The reaction O-H* + InMe3 → O-InMe2* + CH4 (InMe3 = trimethylindium) at a full inhibitor layer of (dimethylamino)trimethylsilane (bound by SiMe3(NMe2) + H* → SiC3H9* + C2H7N; 2.5 per nm²) on a-HfO₂ (6.7 OH/nm²) (A = 1.19 nm² per cell) was studied in r²SCAN+rVV10 (remark: not checked against measurements; one patch of a glass that a learned potential made), where its ΔE‡ relative to the separated reactants equals -0.24 eV, its activation energy from the adsorbed state equals 0.52 eV, its ΔETS, inhibited minus uninhibited surface, each at its best site equals 0.58 eV, its reaction energy from the separated reactants to the adsorbed products equals -1.06 eV and its overall reaction energy, separated reactants to separated products equals -1.84 eV.